Calculated properties

Formula  System  Method  Remark  Charge state stable throughout the band gap of InP [e]
an In dangling bond (backed by two P and one O) with added Cl near the interface of Al2O3 on In-terminated InP(001)  0.4 Å into the InP from interface 1, the upper cation-terminated (001) face of InP against Al2O3  DFT-r2SCAN  one site in one model; shallow levels aren't counted; a lower structure may be missing; the passivant also bonds to other atoms  0.00